crystal  symmetry  case  theory  result
Cs3Li2Cl5  Imm2  with the lattice vectors of Cs3Li2Br5  DFT-r2SCAN  ⟨ε_∞⟩ 2.395; static refractive index n(0) averaged over directions 1.548
TiZr3  Pmm2  -  SOGGA  atomic volume 21.0 Å^3/atom
Ir5GaAl4  P4/mmm  -  DFT-r2SCAN  E_f -0.91 eV/atom
HfSn2C3  P3m1  -  DFT-r2SCAN  atomic volume 16.0 Å^3/atom